{"compound": "HfWO4", "space_group": "Pmmm", "system": "(010) surface, 10.3 Å film", "method": "WC", "density of electronic states g(E) within roughly 0.2 eV on either side of the Fermi level [states/eV per atom]": 0.663}
{"compound": "Ge7Si", "space_group": "R3", "system": "antimony-on-germanium substitution (site 2 of 3), dopant: Sb, 3.57%", "method": "PBEsol", "density of electronic states g(E) within roughly 0.4 eV on either side of the Fermi level [states/eV per atom]": 0.246}
{"compound": "ScInN2(11-20) surface", "space_group": "R-3m", "system": "d_slab = 11.5 Å", "method": "LDA", "electron affinity (EA) [eV]": 3.85}
{"compound": "beta-disodium disulfide", "system": "neutral sodium-site vacancy (site 2 of 2), S-rich limit, 32-atom supercell", "method": "PET-OMAD-S (machine-learned potential)", "defect formation energy [eV]": 0.38}
{"compound": "Ga3AlO6", "space_group": "Cm", "system": "neutral oxygen-site vacancy (site 6 of 6), 30-atom supercell, referenced to the pure elements", "method": "PBEsol", "defect formation energy [eV]": 5.56}
{"compound": "NbMoCN", "space_group": "P3m1", "system": "tungsten-on-niobium substitution, site fraction 1/9", "method": "PBE", "lattice parameter along the a axis [angstrom]": 2.926, "c-axis lattice parameter [angstrom]": 5.776, "average distance from the impurity site to the 6 nearest atoms [angstrom]": 2.215, "volume change per atom [%]": -0.502}
{"compound": "InAlO3", "space_group": "R3c", "method": "SevenNet-l3i5 (machine-learned potential)", "elastic stiffness c44 [GPa]": 83.18}
{"compound": "SrZrNb2O8", "space_group": "C2", "system": "arsenic-on-oxygen substitution (site 1 of 4), dopant: As, 12.5%", "method": "PBE", "lattice parameter along the a axis [angstrom]": 7.474, "b [angstrom]": 12.08, "c-axis lattice parameter [angstrom]": 5.149, "⟨d_NN⟩ at the dopant site [angstrom]": 2.408, "volume change per atom [%]": 16.05}